nickel disilicide in No. 140 / PBEsol / calculated band gap 0.00 eV
CaV<sub>2</sub>Ga<sub>4</sub> in No. 139 / HSE06 / calculated band gap 0.00 eV
InAl<sub>2</sub>N<sub>3</sub> in No. 156, P = 3 GPa / DSH / calculated band gap 2.74 eV
Ca2RhNiZn in Cm / HSE06 / calculated band gap 0.00 eV